First-principles data

Calculations on CdZnS2 (P-4m2) (+1.2% biaxial strain in the (001) plane) with LDA+U yield a computed E<sub>g</sub> (direct) of 1.409 eV.
Calculations on ordered Mg<sub>0.5</sub>Hg<sub>0.5</sub>S (P-4m2) (uniaxially strained by -3% along [001]) with DFT (PBEsol) yield a computed E<sub>g</sub> (direct) of 1.070 eV.